Calculated properties

Q: What does anisotropic Eliashberg theory in r2SCAN give for orthorhombic Sc3GeS2 (space group Immm)?
A: The Tc (anisotropic Eliashberg, r2SCAN, any SOC correction included) is 0.0 K.

Task: estimate the anisotropic Eliashberg theory in r2SCAN result for Nd5AsSe4 (space group Immm) (spin-orbit: if heavy).
Answer: Tc (anisotropic Eliashberg, r2SCAN, any SOC correction included) 1.7 K

Q: What does anisotropic Eliashberg theory in r2SCAN give for Nb2Ru6B (space group Fm-3m)?
A: The Tc (anisotropic Eliashberg, r2SCAN, any SOC correction included) is 1.2 K.

Task: estimate the anisotropic Eliashberg theory in r2SCAN result for rock-salt ScSe (spin-orbit: if heavy).
Answer: Tc (anisotropic Eliashberg, r2SCAN, any SOC correction included) 10.8 K

Task: estimate the anisotropic Eliashberg theory in r2SCAN result for Ti5ON4 (space group I4/m) (spin-orbit: if heavy).
Answer: Tc (anisotropic Eliashberg, r2SCAN, any SOC correction included) 10.6 K

Q: What does anisotropic Eliashberg theory in r2SCAN give for Ti3Al2O (space group P4132)?
A: The Tc (anisotropic Eliashberg, r2SCAN, any SOC correction included) is 0.1 K.

Task: estimate the anisotropic Eliashberg theory in r2SCAN result for tetragonal Ti4Ga5 intermetallic (space group I4/mmm).
Answer: Tc (anisotropic Eliashberg, r2SCAN, any SOC correction included) 2.2 K

Q: What does anisotropic Eliashberg theory in r2SCAN give for Nb8Tc (space group I4/mmm)?
A: The Tc (anisotropic Eliashberg, r2SCAN, any SOC correction included) is 12.3 K.

Task: estimate the anisotropic Eliashberg theory in r2SCAN result for tetragonal CaSc4Rh5 intermetallic (space group P4/mmm).
Answer: Tc (anisotropic Eliashberg, r2SCAN, any SOC correction included) 0.0 K

Q: What does anisotropic Eliashberg theory in r2SCAN give for tetragonal ScZrN2 (scandium zirconium nitride) (space group P4/mmm) (spin-orbit: if heavy)?
A: The Tc (anisotropic Eliashberg, r2SCAN, any SOC correction included) is 2.1 K.

Q: What does anisotropic Eliashberg theory in r2SCAN give for tetragonal Rh3Cu intermetallic (space group I4/mmm)?
A: The Tc (anisotropic Eliashberg, r2SCAN, any SOC correction included) is 0.2 K.

Task: estimate the anisotropic Eliashberg theory in r2SCAN result for nickeline (NiAs).
Answer: Tc (anisotropic Eliashberg, r2SCAN, any SOC correction included) 1.4 K

Q: What does anisotropic Eliashberg theory in r2SCAN give for tetragonal Cu3AsSe4 (space group I-42m)?
A: The Tc (anisotropic Eliashberg, r2SCAN, any SOC correction included) is 0.0 K.

Task: estimate the anisotropic Eliashberg theory in r2SCAN result for Nb3Ni2Si (space group Fd-3m).
Answer: Tc (anisotropic Eliashberg, r2SCAN, any SOC correction included) 4.0 K

Q: What does anisotropic Eliashberg theory in r2SCAN give for SrPd5 (space group P6/mmm)?
A: The Tc (anisotropic Eliashberg, r2SCAN, any SOC correction included) is 0.2 K.

Q: What does anisotropic Eliashberg theory in r2SCAN give for tetragonal KSrNb2O6 (potassium strontium niobium oxide) (space group P4/mmm) (spin-orbit: if heavy)?
A: The Tc (anisotropic Eliashberg, r2SCAN, any SOC correction included) is 0.0 K.